When Al1 In1 N1 Sb1 (space group R3m, no. 160) is calculated with PBEsol, the heat of formation is 0.0 eV atom⁻¹. When I1 La2 Ru2 (space group P6$_{3}$/mmc, no. 194) is calculated with PBE, the heat of formation is -0.6 eV atom⁻¹.